crystal, space group, system, theory, remark, result
Si2 W1, I4/mmm, "chemical (antisite) disorder, long-range order parameter 0.76, where 1 is ordered and 0 random", PBEsol, -, d_min(W–W) 2.54 Å; smallest separation between any tungsten atom and its nearest silicon neighbour 2.38 Å; d_min(Si–Si) 2.32 Å
C1 W1, P-6m2, "random vacancies on the W sublattice, 11.8 per 100 lattice sites, or 24% of the W sites", PBEsol, some light atoms bonded to each other; not fully relaxed, d_min(W–W) 2.72 Å; smallest separation between any tungsten atom and its nearest carbon neighbour 1.94 Å; d_min(C–C) 1.31 Å